Simulation summary

The (211) surface of ErTaIr6 (P4/mmm) was studied in r²SCAN, where its γ_surf equals 2.62 J/m^2.
Ba9O10Sn (P21) was studied in GGA-PBEsol, where its magnetic moment per atom equals 0.00 μB per atom.
Within r²SCAN+rVV10, PbF2(111) on a WS2(0001) substrate is found to have an ideal work of separation of 0.301 J/m^2, a smallest cross-interface atomic separation of 3.03 angstrom and an interface dipole of 0.203 eV.
Within r²SCAN+rVV10 with HSE06 band edges, Y2Si2O7(110) with a K(110) overlayer (remark: this method failed a lab check: a barrier's change between two metals on one substrate) is found to have an n-type Schottky barrier height of 1.09 eV and a p-type Schottky barrier height of 5.52 eV.
a Tb/AlAs(001) Schottky contact was studied in r²SCAN with HSE06 band edges (remark: this method failed a lab check: a barrier's change between two contacts on one III–V crystal; this method failed a lab check: a barrier's change between two nitrides or other such compounds on Si or Ge; 4f levels left out), where its n-type Schottky barrier height equals 0.516 eV and its p-type Schottky barrier height equals 1.48 eV.
Within r²SCAN+rVV10 with HSE06 band edges, LiI(110) on a Cu2O(110) substrate is found to have a band offset VBM(LiI) − VBM(Cu2O) of -1.06 eV and a band offset CBM(LiI) − CBM(Cu2O) of 1.96 eV.
Al3Mg2Na3S10Zn2 (I-42d) was studied in r²SCAN, where its ρ_calc equals 2.46 g/cc, its energy above the lowest-energy combination of other phases equals 42 meV/atom and its cohesive energy Ec equals 3.84 eV per atom.
Mo(100) on a MgO(100) substrate, lattice match 2 was studied in r²SCAN+rVV10 (remark: this method failed a lab check: work of separation), where its ideal work of separation equals 1.34 J/m^2.
V(110) on a LiYF4(112) substrate was studied in r²SCAN+rVV10, where its interfacial separation equals 1.79 angstrom.
Within r²SCAN+rVV10, trigonal GeO2(10-10) on a Ta3N5(110) substrate is found to have an ideal work of separation of 2.18 J/m^2, a smallest cross-interface atomic separation of 1.82 angstrom and an interface dipole of 0.820 eV.
Within r²SCAN+rVV10 with HSE06 band edges, NaCl(110) on a SiC(110) (F-43m) substrate, lattice match 2 is found to have a band offset VBM(NaCl) − VBM(SiC) of -3.10 eV and a band offset CBM(NaCl) − CBM(SiC) of 1.36 eV.
F-43m InP(111)B on P-3m1 Li2CeP2(0001) was studied in r²SCAN+rVV10 with HSE06 band edges, where its band offset VBM(InP) − VBM(Li2CeP2) equals 0.575 eV and its band offset CBM(InP) − CBM(Li2CeP2) equals 0.522 eV.
Within r²SCAN+rVV10, Fm-3m AgCl(100) on Pnma CaSnO3(010) is found to have an ideal work of separation of 1.32 J/m^2, a smallest cross-interface atomic separation of 2.30 angstrom and an interface dipole of -0.0835 eV.
Within r²SCAN, the Al host with K solute at T = 850 K is found to have a free energy change per solute atom on segregation from the bulk to grain boundaries of -1.72 eV, a minimum segregation energy of -2.53 eV and a misfit volume ΔV of 22.2 Å^3.
NiSi2(110) on a NaCl(100) substrate was studied in r²SCAN+rVV10, where its smallest cross-interface atomic separation equals 2.86 angstrom and its interface dipole equals 0.448 eV.
Within r²SCAN+rVV10, Fm-3m NaBr(100) on P42/mnm TiO2(100) is found to have an ideal work of separation of 0.192 J/m^2, a smallest cross-interface atomic separation of 2.67 angstrom and an interface dipole of 0.225 eV.